When TlFeO3 (R-3) (+2.25% shear strain between [1-100] and [11-20]) is calculated with r2SCAN, the mean nearest-neighbour distance is 1.953 Å, the smallest first-neighbour distance of iron is 1.839 Å and the distance from iron to the furthest atom in its first coordination sphere is 1.852 Å.